Computed values

α-cristobalite SiO2(101) with a single-silanol density of 4.9 nm⁻², reaction O-SiH2I* + OH → O-SiHI* + H2O (hydrogen abstraction by a radical; following O-H* + SiH2I2 → O-SiH2I* + HI; the grafted Si is bonded to one O of the surface), 1.63 nm² cell by rev-vdW-DF2//r2SCAN+rVV10 (remark: not checked against measurements; no other adsorption site was searched) -> pre-reaction adsorption energy (negative = energetically favorable) -0.47 eV
intermediate 1 in the scission of the Zr-O bond of ZrO2 (cluster model Zr(OH)2F-OZr(OH)3) by H3PO4 in an aqueous medium, 3 further explicit waters, etchant at 1 mol/L, a path on which the metal first binds the new group; at this point: with the bond whole and a new group other than water on the metal by B3LYP-D4/C-PCM -> r(Zr–O_leaving) 1.973 Å
single O2 molecule + free-standing graphene with a 6-atom, single-hexagon pore, in its physisorption well by r2SCAN+rVV10 (remark: the molecule can also react with the sheet) -> maximum atomic displacement in the sheet 0.02 Å, M_tot (spin) 2 μ_B, largest opposing on-site moment, absolute value inside the PAW augmentation sphere 0.58 μ_B, largest site-projected magnetic moment, absolute value within its PAW sphere 0.85 μ_B
periclase (MgO), B_Mg-Ga_Mg associate, charge 0 by DFT (r2SCAN) -> average Bader charge of 2 O atoms 1.4 Å from the defect center -1.65 e, average Bader charge of 2 Mg atoms 2.6 Å from the defect center 1.68 e, Bader charge on a single O atom at 2.6 Å from the defect centre -1.60 e, Bader charge on a single O atom at 2.7 Å from the defect centre -1.62 e, average Bader charge of 2 Mg atoms 2.7 Å from the defect center 1.67 e, average Bader charge of 2 O atoms 2.8 Å from the defect center -1.64 e
amorphous In-Ga-Zn oxide (In:Ga:Zn = 3:1:1), O atom (bonded to 4 In; 3.44 Å from the defect) at interstitial H (charge +1; as a hydroxyl; nearest metals In at 2.3 Å, In at 2.6 Å, In at 2.7 Å, In at 2.9 Å and In at 3.3 Å) by HSE06 on r2SCAN geometries (remark: such values missed their lab check; a learned potential made the glass; includes a lasting rearrangement of the glass) -> ¹⁷O quadrupole coupling constant (C_Q) 2.11 MHz
the reaction Rh(chd)* + O* → Rh(cyclo[CH2CHCHCHCHCH])* + OH* on Rh(100), chd: 1,3-cyclohexadiene by harmonic transition-state theory on optB88-vdW//rev-vdW-DF2 (remark: the same calculation in rev-vdW-DF2 missed its lab check on barriers; a bond is so stretched that an adsorbate may be little more than its pieces; a lower path, on which other bonds change too, may exist) -> log10 of the reverse rate constant in s⁻¹ at 300 °C, per site at unit coverages 0.2
hydroxyl-covered monoclinic ZrO2(-111) with 4.5 bridged OH groups per nm², those unreacted O-H bonds that were held in place (3 per cell) around the step O-HfCl3* + H2O → O-HfCl2(OH)* + HCl (earlier: HfCl4 binds at O-H and loses Cl as HCl), 1.3 nm² cell by finite-field PBEsol (remark: not checked against measurements; the product may have lower forms; each bond is taken as a local mode) -> total infrared stretching intensity after the reaction step, polarised perpendicular to the surface 34 km/mol
the reactant complex of the gas-phase ligand exchange YCl3 + Zn(C2H5)2 → Y(C2H5)Cl2 + Zn(C2H5)Cl, singlet by PW6B95-D3(BJ)//ωB97X-D3(BJ) (remark: not checked against measurements) -> H − H(separated reactants) at 298 K -114.4 kJ mol⁻¹
diamond-structure Si (Fd-3m) in which In replaces 0.781% of the atoms (N_In = 3.9×10²⁰ cm⁻³), periodic array of neutral dopants, at the undoped r2SCAN lattice, no spin-orbit coupling by HSE06 on r2SCAN geometries (remark: not checked against measurements) -> rigid-band Fermi energy measured downward from the valence band edge of the dopant-free host at matched hole density 0.162 eV, DOS at the Fermi level in the rigid-band approximation (undoped host, same hole density) 3.7e+21 per eV per cm³
ScAl in Pm-3m, dissolved Os, rich limits set by the pure elements or spontaneous vacancies, ignoring other compounds by PBEsol on r2SCAN geometries (remark: the same calculation in r2SCAN missed its lab check) -> equilibrium activation energy for diffusion by the Al vacancy mechanism, relative to its most stable site (Sc-rich limit) 3.29 eV, equilibrium activation energy for diffusion by the Al vacancy mechanism, relative to its most stable site (Al-rich limit) 4.23 eV
2nd intermediate of F⁻ cleaving the Si–N bond of SiF3–N(SiH3)2 (cluster model, silicon nitride) in aqueous solution, 2 further explicit waters, etchant at 1 mol/L, associative path; at this point: adduct by ωB97M-V/SMD//B3LYP-D4 -> Wiberg bond index of the Si–N bond to the leaving group 0.59, intrinsic atomic orbital (IAO) charge on the Si center 1.94 e, IAO charge on the leaving N -1.34 e, Wiberg bond order of the new Si–O bond 0.34
ZnO in P63mc, wurtzite structure, in biaxial tension in (10-10), equal strains in the plane, free along its normal by DFT (r2SCAN) (remark: not checked against measurements; approximate; only a few wavevectors were tested) -> ideal strength (true stress, limited by elastic instability) 21.5 GPa, biaxial engineering strain at first instability 12.8 %
ZB InP, Cd_In-Cd_In associate, charge -1, spin 1/2, about C2v symmetry, nucleus: In with 4 P at 2.55 to 2.56 Å, 10.54 Å from the atom with the most spin, mean of 2 alike by hybrid DFT (HSE06) (remark: probably depends on the cell's size) -> net spin within the atom's Voronoi cell 0.002 electrons, s-projected spin magnetization within the atom's PAW sphere -0.001 electrons, p-orbital spin population in the atom's PAW sphere 0.003 electrons, d contribution to the site's PAW-sphere spin magnetisation 0.002 electrons
V_O in amorphous Ga-Sn-O (Ga:Sn = 1:1 at. ratio), mean over 5 sites with 1 Ga + 2 Sn around the O site, Fermi level at the conduction band minimum, against ½O2 by hybrid DFT (HSE06) (remark: a learned potential made the glass; not checked against measurements; some of its traps are shallow in r2SCAN, and may ionise in a larger cell; at some sites another trap is over 1 eV lower) -> E_form, charge state 0 3.03 eV
aqueous cleavage of the Si-O bond of Si(OH)3-OC2H5 (a cluster model of deposited SiO2) by water (helped by H3PO4), 3 further explicit waters, etchant at 1 mol/L, associative path by ωB97M-V/SMD//B3LYP-D4 (remark: this method missed its lab check) -> electronic energy of the post-reaction complex with respect to the separated reactants -57.7 kJ mol⁻¹
reaction Zr(CH3O)(MeCp)2(CH3)* + H* → Zr(MeCp)2(CH3)* + CH3OH* on Si-terminated ZrSi2(021) (axes c < a < b) by optB88-vdW//rev-vdW-DF2 (remark: this method puts whole depositions too far uphill) -> reaction energy for separately adsorbed reactants and products 1.03 eV
gaseous Si(OH)4, name: tetrahydroxysilane by binary-encounter-Bethe (BEB) theory on Hartree-Fock orbitals with an ωB97M-V threshold (remark: this method missed its lab check; its ionization threshold is unsure) -> σ_max (total electron-impact ionization) 9.26 Å²
Cl interface diffusion at the Rh(111) ∥ β-Si3N4(0001) CSL interface, matched at 25:3 surface cells, rotated by 30°, Si3N4 strained by 2% and 2% by DFT-PBEsol (remark: the same calculation in r2SCAN missed its lab check; an idealized interface) -> activation energy for migration of the Cl–vacancy pair on Rh sites along [-101] 3.09 eV, activation energy for migration of the Cl–vacancy pair on Rh sites along [1-21] 3.09 eV, E_m(Cl_i) along [-101], interstitial or interstitialcy 3.27 eV, E_m(Cl_i) along [1-21], interstitial or interstitialcy 3.27 eV
amorphous In-Ga-O with In:Ga = 1:1, O atom (of a hydroxyl; neighbours Ga at 1.90 Å (which has 5 O), In at 2.08 Å (5 O); H at 0.966 Å; 0.97 Å from the defect) at interstitial H (charge +1; as a hydroxyl; nearest metals In at 2.5 Å, Ga at 2.5 Å, Ga at 2.7 Å, Ga at 3.1 Å and Ga at 3.1 Å) by r2SCAN with half a core hole (remark: such values missed their lab check; a learned potential made the glass; includes a lasting rearrangement of the glass) -> O K-edge XAS onset shift vs. the same atom in the defect-free structure 2.32 eV, change in oxygen K-edge X-ray absorption centroid energy from that of the same atom without the defect 1.30 eV
freestanding (010)-oriented Hf0.5Zr0.5O2 thin film 6 cation layers thick, cut from the ferroelectric orthorhombic Pca2_1 phase, polar axis c, Hf and Zr in alternate planes, with 1 HF taken up on each face per 27 Å² cell by r2SCAN+rVV10 (remark: not checked against measurements; the bare film is only metastable; sensitive to the arrangement of H) -> ionisation energy change ΔIE from the bare film (bulk band-edge reference, two-face average) 0.43 eV
Co(0001) (clean surface), N atom (bonded to H, C and N) of intact adsorbed benzotriazole, coverage 1.19 per nm² by r2SCAN+rVV10 -> N–H bond length 1.02 Å, N–C bond length 1.36 Å, bond distance R(N–N) 1.40 Å, height relative to the topmost heavy atom of the surface before adsorption 2.5 Å
a single Co adatom on Au(111) under 3% of biaxial tension by transition-state theory on RPBE with r2SCAN+rVV10's prefactor (remark: not checked against measurements; the prefactor is assumed, and may be tenfold off; only a scale, as the barrier is under 3 kT) -> surface exchange rate per path for the adatom at 400 °C 1.9e+11 s⁻¹
splitting of CH3NH* into CH3* + NH* on the mixed aluminum/ruthenium-terminated RuAl(110) surface by optB88-vdW//rev-vdW-DF2 (remark: the same calculation in rev-vdW-DF2 missed its lab check) -> reaction barrier measured from the adsorbed reactant 1.34 eV
Ge in Fd-3m, ordered alloy with S on 1 of 16 Ge sites, neutral Ge15S cell of symmetry F-43m by DFT-PBEsol -> average cell edge a reduced to the host unit cell 5.705 Å